First-principles data

At the DFT-LDA level, rhombohedral RhPd (R-3m) shows a density of states within about 0.2 eV of the Fermi energy of 1.668 states/eV per atom, an average Fermi velocity of 3.887 10⁵ m/s, a Drude ħω_p (rms average over x, y and z) of 7.940 eV, a basal-plane Drude plasma energy ħω_p of 7.852 eV, a free-carrier plasma energy in the c direction of 8.114 eV and an orientation-averaged ρλ product of 3.881 10⁻¹⁶ Ω m².
According to LDA (VWN), VTaNb (P3m1) has a density of states within about 0.2 eV of the Fermi energy of 1.552 states/eV per atom and an average Fermi velocity of 3.009 10⁵ m/s.
At the optPBE-vdW level, tetragonal ZnRh3 (I4/mmm) shows a density of states within about 0.2 eV of the Fermi energy of 0.781 states/eV per atom and an average Fermi velocity of 3.189 10⁵ m/s.
According to r2SCAN meta-GGA, cubic Cr6AlGe (Pm-3) (using the Mo6AlGe cell parameters) has a density of states within about 0.2 eV of the Fermi energy of 0.815 states/eV per atom.
At the HSE06 hybrid DFT level, Mn5Rh (P-62m) shows a density of states within about 0.2 eV of the Fermi energy of 0.880 states/eV per atom.
At the HSE06 hybrid DFT level, tetragonal Ca2Ni (I4/mcm) shows a density of states within about 0.2 eV of the Fermi energy of 0.464 states/eV per atom.
At the optPBE-vdW level, tetragonal Nb2Pd (I4/mcm) (-2.4% equibiaxial strain in (001)) shows a density of states within about 0.2 eV of the Fermi energy of 1.169 states/eV per atom, a ΔE vs. the undeformed cell of 23.44 meV/atom and a mean in-plane stress σ_∥ (positive = tensile) of -8.697 GPa.
At the rev-vdW-DF2 level, IrPtGe (P-62m) shows a density of states within about 0.2 eV of the Fermi energy of 0.849 states/eV per atom.
According to r2SCAN meta-GGA, ZrW2Si2 (P4/mbm) (on the lattice of ZrTa2Si2) has a density of states within about 0.2 eV of the Fermi energy of 0.582 states/eV per atom.
At the rev-vdW-DF2 level, tetragonal CaYSb (P4/nmm) (using the CaScSb cell parameters) shows a density of states within about 0.2 eV of the Fermi energy of 0.977 states/eV per atom.
At the WC+SOC level, orthorhombic NbVMo4 (Cmmm) shows a density of states within about 0.2 eV of the Fermi energy of 0.514 states/eV per atom.
At the rMS-RPBEl level, cubic ZrCu2Zn (Fm-3m) shows a density of states within about 0.2 eV of the Fermi energy of 0.338 states/eV per atom and an average Fermi velocity of 5.751 10⁵ m/s.
According to rVV10, monoclinic MgO4 (P2/m) has a density of states within about 0.2 eV of the Fermi energy of 0.573 states/eV per atom.
At the optPBE-vdW level, Al2Tl2TeSe3 (P3m1) shows a density of states within about 0.2 eV of the Fermi energy of 0.090 states/eV per atom.
At the HSE03 level, tetragonal ZrCuGa5 (P4/mmm) shows a density of states within about 0.2 eV of the Fermi energy of 0.331 states/eV per atom.
At the rSCAN level, tetragonal ZrTa2N (P4/nmm) shows a density of states within about 0.2 eV of the Fermi energy of 0.619 states/eV per atom.
According to r2SCAN meta-GGA, L12 VPd3 (remark: not the ground state; doubtful) has a density of states within about 0.2 eV of the Fermi energy of 0.869 states/eV per atom, an average Fermi velocity of 2.933 10⁵ m/s and a spin polarization around the Fermi energy of 61.38 %.
According to DFT (PBEsol), orthorhombic CoPtNi (Imm2) has a density of states within about 0.2 eV of the Fermi energy of 0.939 states/eV per atom, an average Fermi velocity of 3.263 10⁵ m/s, a spin polarization around the Fermi energy of -59.24 %, a modulus of rigidity (Hill average) of 111.9 GPa, a VRH Young's modulus of 291.6 GPa and a maximum local spin moment of 1.849 μ_B.
At the r²SCAN-L level, PdAuIn2 (P-3m1) (+1.5% biaxial strain in the (0001) plane) shows a density of states within about 0.2 eV of the Fermi energy of 0.430 states/eV per atom, an average Fermi velocity of 9.066 10⁵ m/s, a ΔE vs. the undeformed cell of 4.998 meV/atom and a mean in-plane stress σ_∥ (positive = tensile) of 1.908 GPa.
At the DFT (PBEsol) level, Pd2Au2Al (I4/mmm) shows a density of states within about 0.2 eV of the Fermi energy of 0.294 states/eV per atom, a modulus of rigidity (Hill average) of 36.78 GPa, a VRH Young's modulus of 103.2 GPa, a single-crystal elastic constant C11 of 208.7 GPa, a single-crystal elastic constant C12 of 154.3 GPa and a single-crystal elastic constant C13 of 168.8 GPa.
According to r2SCAN meta-GGA, orthorhombic CsZn2 (Imma) (using the CsHg2 cell parameters) has a density of states within about 0.2 eV of the Fermi energy of 0.542 states/eV per atom.
At the vdW-DF-C09 level, hexagonal ZrPdAl (P63/mmc) shows a density of states within about 0.2 eV of the Fermi energy of 0.485 states/eV per atom.
At the DFT-LDA level, orthorhombic PdZn3 (Cmcm) shows a density of states within about 0.2 eV of the Fermi energy of 0.324 states/eV per atom.
According to DFT (PBEsol), tetragonal Hf3MoRu2 (P4/mmm) has a density of states within about 0.2 eV of the Fermi energy of 0.655 states/eV per atom, a modulus of rigidity (Hill average) of 87.48 GPa, a VRH Young's modulus of 228.9 GPa, a single-crystal elastic constant C11 of 330.3 GPa, a single-crystal elastic constant C12 of 148.3 GPa and a single-crystal elastic constant C13 of 123.8 GPa.
According to DFT (PBEsol), trigonal HfZr2Se3Te3 (P3m1) has a density of states within about 0.2 eV of the Fermi energy of 0.242 states/eV per atom.
At the r²SCAN+SOC level, Ta2NbHfN4 (Pmm2) shows a density of states within about 0.2 eV of the Fermi energy of 0.417 states/eV per atom.
At the r2SCAN meta-GGA level, hexagonal Al2NiSi (P63/mmc) shows a density of states within about 0.2 eV of the Fermi energy of 0.481 states/eV per atom.
According to r2SCAN meta-GGA, tetragonal Zr2Nb2Zn (I4/mmm) has a density of states within about 0.2 eV of the Fermi energy of 1.016 states/eV per atom, a Drude ħω_p (rms average over x, y and z) of 4.786 eV, a basal-plane Drude plasma energy ħω_p of 5.397 eV, a free-carrier plasma energy in the c direction of 3.234 eV, an orientation-averaged ρλ product of 8.644 10⁻¹⁶ Ω m² and a ρλ perpendicular to the c-axis of 6.696 10⁻¹⁶ Ω m².
At the DFT (PBEsol) level, BaLaSn2O6 (Fm-3m) (remark: doubtful: the average over energy may be far from the value at the Fermi level itself, and can even change the other way) shows a density of states within about 0.2 eV of the Fermi energy of 1.936 states/eV per atom.
According to BLYP, tetragonal Mg4AgCu (I422) has a density of states within about 0.2 eV of the Fermi energy of 0.366 states/eV per atom.
According to r2SCAN meta-GGA, ScIr2NiB (P4/mmm) has a density of states within about 0.2 eV of the Fermi energy of 0.176 states/eV per atom.
According to r2SCAN meta-GGA, Rh4Ni (I4/m) has a density of states within about 0.2 eV of the Fermi energy of 1.459 states/eV per atom.